Calculated properties

According to r²SCAN, AlSi2C2N (space group P3m1) has an ε_elec from r2SCAN of 5.77.

According to r²SCAN, monoclinic bismuth orthoborate (BiBO3) (space group P21/c, #14) has an ε_elec from r2SCAN of 4.28.

At the r²SCAN level, tetragonal sodium lanthanum selenide (NaLaSe2) (space group I41/amd, #141) shows an ε_elec from r2SCAN of 5.64.

According to r²SCAN, cubic magnesium zinc sulfide (Mg3ZnS4) (space group P-43m, #215) has an ε_elec from r2SCAN of 4.13.

At the r²SCAN level, orthorhombic MgP2Se6Zn8 (space group Imm2, #44) shows an ε_elec from r2SCAN of 7.03.

At the r²SCAN level, Sr2CuAsTe (space group P63/mmc) shows an ε_elec from r2SCAN of 8.88.

According to r²SCAN, tetragonal tin niobium tungsten oxide (Sn4Nb8W5O39) (space group P4, #75) has an ε_elec from r2SCAN of 5.79.

At the r²SCAN level, rhombohedral As2Ca3Cd2S2 (space group R-3m, #166) shows an ε_elec from r2SCAN of 7.29.

According to r²SCAN, monoclinic zinc hafnium tantalum oxide (ZnHfTa2O8) (space group C2/c, #15) has an ε_elec from r2SCAN of 4.65.

At the r²SCAN level, LiMg2AlS4 (space group Pmn21) shows an ε_elec from r2SCAN of 3.84.

According to r²SCAN, rhombohedral B13Be3N15 (space group R3m, #160) has an ε_elec from r2SCAN of 4.53.

At the r²SCAN level, defect stannite cadmium indium telluride shows an ε_elec from r2SCAN of 8.58.